compound  symmetry  case  theory  remark  computed band gap [eV]  observed
Ag2O3  Fdd2  +2% biaxial strain in the (100) plane  HSEsol  -  1.63  -
Li2FeO4  Cmcm, #63  -  GGA-PBEsol  not the ground state; doubtful: the gap is so narrow that the bands may be crossed or inverted  0.07  -
V3Nb3Ge2Si  P-62m, #189  ferromagnetic (0001) sheets with alternating magnetization  GGA-PBEsol  -  0.00  -
Cs2InCl5  P4/mmm, #123  +1% strain along the [100] axis, no transverse cell relaxation  HSE  -  4.40  -
ZnCrF6  R-3, #148  -  HISS  -  4.50  -
CaNiGe2  Cmcm, #63  -  HSE  -  0.00  -
TiSn2S4Se2  Cm, #8  -  CAM-B3LYP  -  3.50  -
YZr2Co2  I4/mmm  -  r²SCAN  -  0.00  -
AlVNb2O8  Cm  spins alternating (001) planes  GGA-PBEsol  -  0.00  -
Pb3CdSe4  I4/mmm, #139  -  evGW@r2SCAN  -  0.73  -
AgAuPbO2  C2/c, #15  -  LAK  -  1.18  -
InBiTa2O8  I-4  -  GAM  -  2.11  -
Rb3Nb2S11  C2/c, #15  lattice fixed to that of K3Nb2S11  HSE  -  2.36  -
IrSbP  P21/c  +0.8% biaxial strain in the (001) plane  HSE  -  1.52  -
C10H4N2S2  P-1  +1% biaxial strain in the (010) plane  rVV10  -  1.64  -
La2Te2S  R-3m, #166  (0001) plane strained biaxially by +3%, remaining dimensions unchanged  PBE0-1/3  -  3.09  -
CsAlAsH  P3m1, #156  (0001) plane strained biaxially by +1.6%  HSE  -  2.49  -
SrGa2As2  P6_3/mmc, #194  -  evGW0@r2SCAN  -  0.50  -
NaMg4PAs2  P4/mmm  -  HSE  -  1.38  -
MgBe2Zn2S5  R3m  R3m order with 20% unlike pairs  GGA-PBEsol  -  2.73  -
ordered Sn0.5Si2.5N4  Pm, #6  +4.5% [010]/[001] shear strain  HSE  -  4.63  -
Pt2AuAl  P4/mmm, #123  -  HSE  -  0.00  -
LaIrAs  I41md  -4.5% uniaxial strain along [100], other dimensions held  GGA-PBEsol  -  0.00  unstrained LaIrAs (I41md): band gap = 0 eV (a metal, no gap)
Al8N4P2SbAs  Cm, #8  -  HSEsol  -  0.00  -
BaMg2Ge2  I4/mmm, #139  -  LDA+U+SOC  -  0.00  -
ordered ZnGa0.5Al0.5  C2/m, #12  (001) plane strained biaxially by -1.2%  HSE  doubtful: it relaxed to a cell whose proportions differ from the given one's by over 8%  0.00  -
Tl2Cu2ZrSe4  C2/m, #12  (001) plane strained biaxially by -1%  GGA-PBEsol  -  0.00  -
NaUO3  Pm-3m  -  r2SCANh  -  2.64  -
Sc5SiTe4  I4/m, #87  (001) plane strained biaxially by +4.5%  OFR2  -  0.00  -
WAlO4  C2/m  +1.2% biaxial strain in the (001) plane  v2-sregTM  -  1.23  -
dinickel germanide (Ni2Ge)  P4/nmm, #129  (001) plane strained biaxially by +2%, remaining dimensions unchanged  r²SCAN  -  0.00  -
zincblende Si0.5Ge0.5  -  -  r2SCAN0  -  1.84  Si0.5Ge0.5 (alloy, amorphous): optical gap = 1.45 eV (film, hydrogenated a-Si,Ge:H, about 50 at.% Ge, glow discharge, Tauc plot)